Computed values

an N dangling bond (backed by three Ga) near the interface of Si3N4 on GaN(1-100), 0.8 Å into the GaN from interface 1, Fermi level at the VBM of GaN, against H2 molecules / r²SCAN (remark: one site in one model; not checked against measurements) / formation energy from the H-passivated site (charge -1) 3.44 eV
N-Si2Ga dangling bond near the polar Al$_{0.25}$Ga$_{0.75}$N/Si$_3$N$_4$ interfaces, 1.3 Å into the amorphous Si3N4 from interface 1, the metal face, (0001), of Al0.25Ga0.75N against Si3N4, Fermi level at the VBM of Al0.25Ga0.75N, against H2 molecules / HSE06 (remark: one site in one model; not checked against measurements) / formation energy from the H-passivated site (charge +1) 1.01 eV / formation energy from the H-passivated site (charge -1) 3.48 eV